DFT results

r²SCAN predicts that Ba2TaPt4Si3 (P-4m2) has a formation energy of -0.76 eV per atom.

GW (G0W0@r2SCAN) predicts that NaNCO (#63) (using the AgNCO cell parameters) has a theoretical smallest valence-to-conduction band gap at the same k-point of 8.534 eV.

HSE06+D3 gives C24H18N6 (#2) (under biaxial strain of +2.4% in the (010) plane, other dimensions fixed) a theoretical smallest valence-to-conduction band gap at the same k-point of 0.619 eV.

HSE predicts that Tl2SnF2Cl4 (#12) ((001) plane strained biaxially by -1%) has a theoretical energy gap of 3.91 eV.

HSE gives Ba2ZnSO6 (R-3m) a cell volume per atom of 12.4 Å³ per atom.

HSE predicts that Mg3Pd4Cd2 (P-3m1) has a theoretical energy gap of 0.00 eV.

r²SCAN predicts that Mg3Hg2STe4 (#160) (under uniaxial strain of +3% in the [1-100] direction) has a theoretical smallest valence-to-conduction band gap at the same k-point of 0.653 eV.

optB88-vdW predicts that NiZnAs (F-43m) has a bulk elastic modulus of 108 GPa.

r²SCAN gives HfSn7B4N4 (#8) a D(E) averaged from about 0.4 eV below to about 0.4 eV above EF of 0.221 states/eV per atom.

GGA-PBEsol predicts that Cu2ZnO4 (#88) has a theoretical energy gap of 0.60 eV.

optB88-vdW gives Cs2PbSi (#63) (remark: doubtful: it relaxed to a cell whose proportions differ from the given one's by over 8%) a D(E) averaged from about 0.2 eV below to about 0.2 eV above EF of 0.612 states/eV per atom.

HSE predicts that PbZn4S3Se2 (#160) has a formation energy of -0.77 eV per atom.